PBEsol predicts that Ga6AlP3As4 (Imm2) has an E_form of -0.4 eV atom⁻¹. PBEsol gives tetragonal BaPb3S4 (P4/mmm, no. 123) (remark: doubtful: the cell is unstable against strain in DFT) an incompressibility of 55 GPa. HSE06+D3(BJ) gives ZrTaSe4 (P-3m1) a calculated band gap of 0.0 eV. MS-B86bl gives tetragonal Ga4Bi3Sb (I4mm, no. 107) (in the In4Bi3Sb lattice) (remark: doubtful) an average DOS within approximately ±0.2 eV of the Fermi level of 0.364 states/eV per atom.